compound, symmetry, case, theory, remark, volume per atom [Å^3/atom]
O₄SnZr, P4̄2₁m, -, rigid-ion Morse (force field), -, 12.4
GaNiPdSc, F4̄3m, -, LDA, -, 14.0
Ag₃HfNaTe₄, P4̄3m, -, r2SCAN, -, 32.5
LaSbO₄ (lanthanum orthoantimonate), I4₁/a, -, HSE06, -, 14.3
Ag₂AlGaO₄, R3̄m, -, HSE12s, -, 11.4
AgCu, P4/mmm, +2% strain applied along the [100] axis, EAM (force field), -, 14.7
F₄HLi₅, R3̄m, "biaxial ε∥ = +4.5%, (0001) plane", HSE06, -, 8.7
Cu₂Mn₂N, P4/mmm, -, MACE-MPA-0 (machine-learned potential), -, 11.7
PtNi7, P-6m2, -, r2SCAN, -, 11.3
ordered Si₀.₃₇₅Ge₀.₆₂₅, P4̄3m, -, PET-OMat-S (machine-learned potential), -, 22.4
MgCdGe2As4, P1, -, HSE06, -, 25.0
Al₂Co₃Ni, Cm, -, HISS, doubtful, 12.6
AlIn₂N₃, P3m1, -, r2SCAN, -, 13.8
ordered Sn₀.₂₅Si₀.₇₅, P4̄m2, -, MACE-MPA-0 (machine-learned potential), -, 24.0
Al₂FeIr₂PdTi₂, P4̄m2, -, PET-OMat-S (machine-learned potential), -, 14.1
Ga₃Mn₅, I4/mcm, -, MACE-MPA-0 (machine-learned potential), -, 13.8